Simulation summary

Compound  Symmetry  System  Functional  Remark  Result  experiment
KNa₂  P3̄m1  -  r2SCAN  -  magnetic moment 0.00 μB per atom  -
Zr₄GeC₃  P6₃/mmc  (101̄0) face  r2SCAN  -  surface formation energy 1.99 J/m^2  -
Sc₄TiN₅  I4/m  -  r2SCAN  -  ΔHf -2.13 eV per atom  -
KTlSiSe₃  C2/m  -  r²SCAN+rVV10  -  volume 29.5 Å³/atom  -
PbFCl-type ZrOS  -  temperature: 300, grain: 20, mass of: S, mass: 16.0  Boltzmann equation in r²SCAN, with S's mass set to 16  -  orientationally averaged lattice thermal conductivity κ_lat with boundary scattering in 20 nm grains and the mass of one element changed (r²SCAN-BTE, T = 300 K) 6.95 W m⁻¹ K⁻¹  -
Ti4Rh3  R-3  -  r2SCAN  -  magnetic moment 0.00 μB per atom  -
Na₂PtO₂  Immm  temperature: 300  Boltzmann equation in the hybrid HSE06  -  average lattice thermal conductivity at 300 K from the Boltzmann transport equation (HSE06) 21.07 W m⁻¹ K⁻¹; phonon thermal conductivity κph in the direction where it is lowest, from the Boltzmann equation with HSE06 at 300 K 6.78 W m⁻¹ K⁻¹; lattice thermal conductivity anisotropy ratio κ_max/κ_min at 300 K (BTE, HSE06) 7.10; mean ratio of phonon linewidth to phonon frequency at 300 K from the Boltzmann equation with HSE06 force constants 1.50 %; HSE06 BTE fraction of phonon thermal conductivity arising from intermode tunneling at 300 K 0.81 %  -
2H-WTe₂  -  -  r²SCAN+rVV10  -  computed Eg 0.97 eV  WTe2 (1T', 6-layer polytype): band gap 0.06 eV (quantum spin Hall monolayer on bilayer graphene/6H-SiC, scanning tunneling spectroscopy)
Cd₂ZnTe₃  Cc  -  perturbation theory (r²SCAN)  -  high-frequency dielectric constant ε∞ used in the AMSET calculation 7.6  -
D03 Fe₃Al  -  -  r²SCAN, with independent particles  -  film extinction coefficient at 248 nm 1.86; optical constant n of the film at a wavelength of 248 nm 1.56  -
Zr₂TcRu  Fm3̄m  -  r2SCAN  -  r2SCAN resistivity of a square wire of width 8 nm at 300 K 17.3 μΩ cm  -
Ba₂V₃O₉  P2₁  -  r2SCAN  -  B0 54 GPa  -
Nd5Co2O12  C2/m  -  r²SCAN, with independent particles  -  film extinction coefficient at 193 nm 0.79; optical constant n of the film at a wavelength of 193 nm 2.21  -
Nb₄Co₄Si₇  I4/mmm  -  r2SCAN  -  shear modulus 139 GPa; Young's modulus 347 GPa  -
Sr3CaO4  Pm-3m  -  r2SCAN  -  shear modulus 64 GPa; Young's modulus 157 GPa  -
Ho₄SeS₂  R3̄m  -  r2SCAN  4f moments left out  magnetic moment 0.00 μB per atom  -
Sc₂CuS  Cmcm  -  r2SCAN  -  ΔHf -1.20 eV per atom  -
Na₂Ga₂GeS₆  Fdd2  -  AMSET without the carriers' screening of phonons (r²SCAN's bands fitted to HSE06's, with spin-orbit coupling)  -  hole mobility at 600 K (AMSET) 1 cm²/(V s); (S²σ)_max for hole doping (AMSET, T = 600 K) 0.9 μW/(cm K²); Seebeck coefficient calculated with AMSET at 600 K and a hole concentration of 10¹⁹ cm⁻³ 476 uV/K; ZT_max (p-type, T = 600 K, κph assumed) 0.05; hole mobility μh at 600 K along the second-highest-mobility axis (AMSET) 1 cm²/(V s); inverse hole lifetime due to polar phonons in the impurity-free crystal at 600 K 553.7 per ps  -
LaNi2Si  R-3m  -  r2SCAN  -  crystallographic density Dx 6.80 g cm⁻³; E_hull (compound itself excluded from the hull) -13 meV atom⁻¹; atomization energy per atom 5.14 eV per atom; DOS(EF) 0.57 per eV per atom  -
ScAsO₃  Pnma  -  HSE06  -  computed minimum direct energy gap 3.71 eV; crystallographic density Dx 4.70 g cm⁻³; E_hull (compound itself excluded from the hull) 105 meV atom⁻¹  -
ZnTe  F4̄3m  -  Boltzmann equation in r²SCAN+rVV10  -  lattice thermal conductivity anisotropy ratio κ_max/κ_min at 300 K (BTE, r2SCAN) 1.00; minimum over directions of the lattice thermal conductivity κl at 300 K from r2SCAN Boltzmann transport 20.56 W m⁻¹ K⁻¹; r2SCAN+vdW average phonon linewidth-to-frequency ratio at 300 K 1.1 %; directionally averaged lattice thermal conductivity κL at 300 K from the r2SCAN phonon BTE 20.56 W m⁻¹ K⁻¹  thermal conductivity 0.18 W/(cm K) (300 K, lattice part)
alpha-GeTe  R3m  -  r²SCAN+rVV10, quasi-harmonic to first order  -  average linear CTE at 300 K (r2SCAN) 14.1 ppm/°C; average linear thermal expansion coefficient from 300 to 1000 K calculated with r2SCAN 14.2 ppm/°C; average Grüneisen parameter at 300 K (r2SCAN) 0.96; (∂P/∂T)_V at 300 K (r2SCAN) 1.43 MPa/K; αa (300 K, r2SCAN) 17.2 ppm/°C; linear thermal expansion coefficient along the b axis at 300 K (r2SCAN) 17.2 ppm/°C  linear thermal expansion coefficient 23 10⁻⁶/K (298 K)
Ca₄ZnO₅  C2/m  (312̄) face  r2SCAN  -  surface formation energy 0.72 J/m^2  -
SrMg₅Sb₄  P3̄m1  -  Boltzmann equation in r²SCAN+rVV10  -  wave-like tunneling fraction of the lattice thermal conductivity at 300 K from the Boltzmann transport equation with r2SCAN 11.60 %; ratio of the largest to the smallest principal lattice thermal conductivity at 300 K in r2SCAN with van der Waals interactions 1.11; κ_lat along the lowest-conductivity axis (T = 300 K, r2SCAN+rVV10) 1.48 W m⁻¹ K⁻¹; r2SCAN+vdW average phonon linewidth-to-frequency ratio at 300 K 4.0 %; directionally averaged lattice thermal conductivity κL at 300 K from the r2SCAN phonon BTE 1.53 W m⁻¹ K⁻¹  -